First-principles data

MnGe2 [I4/mcm], single cobalt impurity atom; r²SCAN; cobalt heat of solution: -0.52 eV; enthalpy of solution of Co at saturation: -0.12 eV; volume change per Co solute atom: 1.0 Å^3
CuSi [Immm], single cobalt impurity atom; r²SCAN; cobalt heat of solution: -0.72 eV; enthalpy of solution of Co at saturation: 0.48 eV; volume change per Co solute atom: -4.2 Å^3
Zr6CN [P-31c], dilute Co solute; r²SCAN; cobalt heat of solution: -0.03 eV; enthalpy of solution of Co at saturation: 0.63 eV; volume change per Co solute atom: 6.2 Å^3
Nb3B2 [P4/mbm], single cobalt impurity atom; LDA; cobalt heat of solution: 0.70 eV; enthalpy of solution of Co at saturation: 1.12 eV; volume change per Co solute atom: -6.4 Å^3
Ti2GeSi3 [C2221], single cobalt impurity atom; GGA-PBEsol; cobalt heat of solution: 0.23 eV; enthalpy of solution of Co at saturation: 1.53 eV; volume change per Co solute atom: -6.0 Å^3
Ti5Al2C3 [R-3m], dilute Co solute; r²SCAN; cobalt heat of solution: 1.10 eV; enthalpy of solution of Co at saturation: 1.79 eV; volume change per Co solute atom: -3.0 Å^3
Ti2TaC3 [Pnma], single cobalt impurity atom; r²SCAN; cobalt heat of solution: 2.56 eV; enthalpy of solution of Co at saturation: 2.56 eV; volume change per Co solute atom: -2.9 Å^3
Hf3N [R-3c], single cobalt impurity atom; r²SCAN; cobalt heat of solution: 0.92 eV; enthalpy of solution of Co at saturation: 1.83 eV; volume change per Co solute atom: 11.3 Å^3